pristine AlN (10-10) facet, C atom (in C5H16NSi2; bonded to 3 H and Si; one of 5 alike) of reacted SiMe3(NHSiMe3) (split into C5H16NSi2 (on Al and N) and CH3 (on Al)), θ = 0.59 nm⁻² by PBEsol ΔSCF on r2SCAN+rVV10 geometries (remark: its lab check passed, but had no case like this; other products may be lower) → E_B(C 1s) (adsorbate-free surface E_vac = 0, calibrated to one experimental line) 289.17 eV
gaseous ClO3F, name: fluorotrioxochlorine by binary-encounter-Bethe (BEB) theory on G0W0 levels//ωB97X-D3(BJ) (remark: not checked against measurements) → electron-impact TICS at 15 eV 0.112 Å², electron-impact TICS at 20 eV 1.06 Å², electron-impact TICS at 30 eV 3.36 Å², electron-impact TICS at 50 eV 5.97 Å², electron-impact TICS at 70 eV 7.07 Å², electron-impact TICS at 100 eV 7.54 Å²
B3 aluminium antimonide, point defect Br_Sb by r2SCAN+rVV10 with HSE06 band edges → zero-phonon line for electron capture in charge state +1 0.90 eV, reorganization energy for electron capture by the q = +1 defect 0.52 eV, mean phonon energy ħω for electron capture at q = +1 8 meV, lower bound on the Huang–Rhys factor S for electron capture in charge state +1 62.3, classical energy barrier to non-radiative electron capture by the defect in charge state +1 0.07 eV
Si in P63/mmc, hexagonal-diamond structure, in tension along [0001], other stresses relaxed by r²SCAN → ΔV/V_0 at 15% tensile strain 12.2 %, ΔV/V_0 at 17.5% tensile strain 14.3 %, ΔV/V_0 at 20% tensile strain 16.4 %, ΔV/V_0 at 22.5% tensile strain 18.8 %